nickel at the (10-13)[1-210] symmetric tilt grain boundary in hcp ruthenium, one solute atom per 0.67 nm² by r²SCAN (remark: not checked against measurements; the host has moments that may be an artifact) → energy change on moving the solute from a substitutional site in bulk Ru to its most stable site on either fracture surface -0.78 eV
Ge-segregated Ru(0001)/3C-SiC(111) coincidence interface, Si-terminated, one solute atom per 0.76 nm², matched at 4:3 surface cells, rotated by 30°, SiC strained by 1.4% and 1.4% by r²SCAN (remark: not checked against measurements; an idealized interface, with no sites tried inside the SiC; includes a transfer of charge that parted faces wouldn't have) → free-surface segregation energy of a solute from a substitutional site in bulk Ru to the SiC fracture surface (negative if bound) -1.42 eV
Ru(0001)/β-Si3N4(0001) CSL heterointerface containing Cu, one solute atom per 1.58 nm², matched at 25:3 surface cells, rotated by 30°, Si3N4 strained by 2.6% and 2.6% by r²SCAN (remark: not checked against measurements; an idealized interface, with no sites tried inside the Si3N4; the fracture surfaces are metastable; includes a transfer of charge that parted faces wouldn't have) → free-surface segregation energy of a solute from a substitutional site in bulk Ru to the Si3N4 fracture surface (negative if bound) -0.45 eV
F at the coincidence boundary between Ru (0001) and trigonal α-quartz SiO2 (0001) terminated by O, one solute atom per 0.82 nm², matched at 13:4 surface cells, rotated by 13.9°, SiO2 strained by -0.9% and -0.9% by r²SCAN (remark: not checked against measurements; an idealized interface, with no sites tried inside the SiO2; a lower, rearranged form isn't counted; may depend strongly on the coverage; the fracture surfaces are metastable; the bare oxygen-rich face may have a lower form) → fracture-surface segregation energy of a solute in Ru, from a bulk substitutional site to the Ru fracture surface, negative if bound -5.04 eV